First-principles data

According to r2SCAN, Y6Ag5Al (space group Cmmm, orthorhombic) has an yttrium 4d occupation number per atom of 2.1, an yttrium 4d band centre (filled states only, Fermi level at zero) of -1.95 eV, a silver 4d occupation number per atom of 9.7, a silver 4d band centre (filled states only, Fermi level at zero) of -5.25 eV, an aluminum 3p occupation number per atom of 2.6 and an aluminum 3p band centre (filled states only, Fermi level at zero) of -1.84 eV.

At the r2SCAN level, Sc3CS2 (space group C2/m, monoclinic) shows an elastic constant C44 of 91.4 GPa, an elastic constant C55 of 93.1 GPa, an elastic constant C66 of 92.1 GPa, an elastic constant C15 of -14.1 GPa, an elastic constant C25 of 15.9 GPa and an elastic constant C35 of 0.6 GPa.